Within GGA-PBEsol, the point defect $\mathrm{v_{Pd}}^{0}$ in delafossite PdCoO$_{2}$ in No. 166 (28-atom simulation cell) (remark: doubtful) is found to have a N(E) within ~0.4 eV of E$_{F}$ of 0.446 states/eV per atom.